Computed values

- orthorhombic Tb₃HfS₆ (Pnnm, No. 58): r2SCAN+rVV10 highest plasma frequency ω_p in any direction 3.25 eV, ω_p,max/ω_p,mid 3.8